Calculated properties

TaHfN2 [Pbcm] was studied in DFT (r2SCAN), where its quadrupole coupling size (Ta) equals 370 MHz and its highest NQR line (Ta) equals 77.7 MHz.